| crystal | system | method | remark | energy of the uncleaved crystal above the bulk monoclinic phase (space group P21/c) [meV per cation] | vacuum level difference between the polar faces (positive minus negative) [eV] |
|---|---|---|---|---|---|
| free-standing (111) slab of polar orthorhombic (Pca21) ZrO2 with 5 cation layers | P ∥ c, F⁻(ads) on the P+ face and substitutional F_O on the P− face, 2 of each per 46 Å² cell | r²SCAN on r²SCAN+rVV10 geometries | not checked against measurements | 50.0 | 0.01 |
| free-standing (111) slab of polar orthorhombic (Pca21) HfO2 with 5 cation layers | polar axis along c, 1 O per surface replaced by 2 Cl each, per 45 Å² cell | r²SCAN on r²SCAN+rVV10 geometries | not checked against measurements | 61.7 | -2.05 |